Calculated properties

Calculations on CdMgSSe3Zn2 [Cm, No. 8] with DFT (r2SCAN) (remark: doubtful: it includes the strain energy of another functional's geometry) yield a formation energy referenced to the R3m phases of MgCdZn2S4 and MgCdZn2Se4 of -6.452 meV atom⁻¹.